crystal & space group & functional & shear modulus of elasticity [GPa] & Young's modulus (Y) [GPa] & negative ratio of transverse to axial strain & ρ_calc [g/cc] & bulk modulus (K) [GPa] & Ranganathan–Ostoja-Starzewski anisotropy index \\
\hline
Zr₆AuBi₂ & #189 & r²SCAN & 55.7 & 144 & 0.29 & 9.29 & 113 & 0.12 \\
V4InGeC2 & P-6m2 & r²SCAN & 111 & 277 & 0.25 & 6.91 & 182 & 0.20 \\
La2FeGa6 & Fm-3m & r²SCAN & 41.5 & 105 & 0.27 & 6.92 & 76.0 & 0.40 \\
WMoCo₂P₄ & #187 & r²SCAN & 135 & 337 & 0.25 & 8.29 & 224 & 0.19 \\
HgSn₂Bi₂ & #12 & r2SCAN+rVV10 & 17.4 & 46.5 & 0.34 & 9.89 & 45.0 & 3.2 \\
ZrV2Ru3 & P4/mmm & r²SCAN & 80.7 & 216 & 0.34 & 9.31 & 223 & 0.41 \\
Sc4IrGa12 & Im-3m & r²SCAN & 55.8 & 141 & 0.26 & 6.97 & 98.8 & 0.04 \\
BaYCr2O8 & C2 & r2SCAN+U & 22.6 & 59.4 & 0.32 & 3.68 & 53.3 & 0.81 \\
Mn₂TaAl & #123 & r²SCAN & 77.9 & 196 & 0.26 & 9.11 & 136 & 1.7 \\
La3Fe2Ga9 & Immm & r²SCAN & 48.0 & 119 & 0.24 & 7.01 & 74.2 & 0.42 \\
Co8RuS8 & Fm-3m & r²SCAN & 80.9 & 200 & 0.23 & 5.80 & 125 & 0.18 \\
Hf₆IrSb₂ & #189 & r²SCAN & 72.9 & 186 & 0.27 & 13.2 & 137 & 0.18 \\